Calculated properties

According to r2SCAN on r2SCAN+rVV10 geometries, a free-standing (001) film of 6 cation layers cut from polar orthorhombic (Pca21) ZrO2 (polar axis c, with 1 × (F⁻ added on the positive face and H⁺ added on the negative face) per 27 Å² cell) (remark: not checked against measurements; sensitive to the arrangement of H) has an E_vac(P+ face) − E_vac(P− face) of -0.23 eV. According to r2SCAN+rVV10, a free-standing (111) film of 5 cation layers cut from polar orthorhombic (Pca21) Hf0.5Zr0.5O2 (polar axis c, Hf and Zr in alternate planes, at +1.5% biaxial strain, with 1 × (OH⁻ added on the positive face and H⁺ added on the negative face) per 47 Å² cell) (remark: not checked against measurements; sensitive to the arrangement of H) has an E_vac(P+ face) − E_vac(P− face) of 0.69 eV and an ionisation potential shift relative to the clean slab (measured from the bulk valence band maximum, averaged over the two faces) of -0.64 eV. At the LDA on r2SCAN+rVV10 geometries level, an unsupported (101) nanosheet comprising 8 cationic layers of orthorhombic Pca21-HfO2 (ε_biaxial = -3%, 1 OH⁻(ads) on P+ and 1 H⁺(ads) on P− per cell of area 34 Å², polar axis ∥ [001]) (remark: not checked against measurements; sensitive to the arrangement of H) shows an E_vac(P+ face) − E_vac(P− face) of 0.03 eV.